With r2SCAN+rVV10, we obtain for the etch step (*O)3Si(CH3) + HCl(g) → (*O)2SiCl(CH3) + *OH (HCl breaking the Si-O back bond) on a-SiO<sub>2</sub> with a surface Si-CH<sub>3</sub> concentration of 4.1 × 10¹⁴ cm⁻² (Si site with initial Si-O bond lengths of 1.61, 1.64 and 1.66 Å and Si-C of 1.84 Å, cleavage of the 1.66 Å bond, 1.45 nm² surface cell) (remark: one patch of a glass that a learned potential made; one site of one small amorphous model) a zero-point correction to the activation barrier (from the adsorbed state) of 0.05 eV, a zero-point correction to the transition-state energy (relative to the separated reactants) of 0.09 eV and a zero-point correction to the adsorption energy before reaction of 0.04 eV.
Calculations on the reaction SnCl4(g) + H* → SnCl3* + HCl(g) (exchange with a surface group; the two bonds swap partners) at a surface Si atom on H-terminated Si(110) (1.25 nm² simulation cell) with r2SCAN+rVV10 yield a zero-point correction to the activation barrier (from the adsorbed state) of -0.11 eV, a zero-point correction to the transition-state energy (relative to the separated reactants) of -0.10 eV, a zero-point correction to the adsorption energy before reaction of 0.01 eV and a zero-point correction to the reaction energy (from the separated reactants to the separated products) of -0.04 eV.
With r2SCAN+rVV10, we obtain for the reaction N-H* + Si(OEt)4 → N-Si(OEt)3* + EtOH (first ligand exchange) on β-Si3N4(0001) with 6.0 NH2 and 6.0 NH per nm² (1.50 nm² cell) a zero-point correction to the activation barrier (from the adsorbed state) of -0.10 eV, a zero-point correction to the transition-state energy (relative to the separated reactants) of -0.09 eV, a zero-point correction to the adsorption energy before reaction of 0.00 eV and a zero-point correction to the reaction energy (from the separated reactants to the separated products) of -0.02 eV.
With r2SCAN+rVV10, we obtain for the reaction CH3* + H* → CH4(g) (recombinative desorption) at two bonded surface atoms (Si-CH3 and Ge-H) on Si(110) surface with all other surface sites capped by H (1.25 nm² simulation cell) a zero-point correction to the activation barrier of -0.08 eV and a zero-point correction to the reaction energy (to the separated products) of 0.00 eV.